Computed values

rev-vdW-DF2 predicts that Cu2HfO4Sn [Cm] has a formation energy of -1.65 eV per atom. HSEsol gives ordered Ga0.5Al0.5As [R3m] a calculated smallest direct gap of 1.814 eV. SevenNet-l3i5 (machine-learned potential) gives O8RuTiW2 [P2/m] (remark: doubtful: it relaxed to a cell whose proportions differ from the given one's by over 8%) a lowest optical phonon at the zone centre (negative if imaginary) of -503.4 cm⁻¹. LAK gives ordered Sc0.5In0.5N [P4/mmm] a formation energy of -0.98 eV per atom. GLLB-SC predicts that lead zirconate [P4mm] has a calculated smallest direct gap of 4.647 eV. DFT (PBE) predicts that Mn2NiSe4 [Fd-3m] (+0.75% [001] uniaxial strain) (remark: doubtful) has a density of 5.899 g/cm³, a mean distance to the nearest neighbour of 2.378 Å, a shortest distance from Mn to its first shell of neighbours of 2.518 Å, a longest distance from Mn to its first shell of neighbours of 2.527 Å and a mean transverse strain of -0.207 %. WC gives AlNbO4 [P2/c] a bulk modulus of 208 GPa. r2SCAN meta-GGA gives anatase-type tin dioxide (biaxial ε∥ = +1.2%, (001) plane) a hole mass (harmonic mean over directions) of 2.864 m_e, an energy relative to the unstrained cell of 3.164 meV/atom and a mean in-plane stress, positive in tension of 3.060 GPa. PET-OMat-S (machine-learned potential) predicts that CoGe6NiRu [Imm2] has a volume of 16.0 Å³ per atom. DFT (PBEsol) gives fcc platinum a density of states within about 0.2 eV of the Fermi level of 1.786 states/eV per atom, a mean Fermi velocity of 4.309 10⁵ m/s, a shear modulus (Hill average) of 66.99 GPa, a Young's modulus (Hill average) of 186.7 GPa, an elastic constant C11 of 360.9 GPa and an elastic constant C12 of 255.8 GPa. Experiment gives it a shear modulus of 62 GPa, a Young's modulus of 173 GPa (fcc), a C11 of 346.7 GPa (cubic, single crystal) and a C12 of 250.7 GPa (single crystal, 300 K). DFT (PBEsol) gives Co3V13 [P4/mmm] a calculated band gap of 0.00 eV. DFT-LDA gives hydrogen [Cmmm] a volume of 8.3 Å³ per atom.